Compound; Space group; Method; Result
tetragonal TiZrMg2O6; P4/mmm, no. 123; DD-r2SCANH; calculated lowest direct bandgap 3.032 eV
Ti2ZrC; P63/mmc; DFT-r2SCAN; DOS within ~0.2 eV of E_F 0.624 states/eV per atom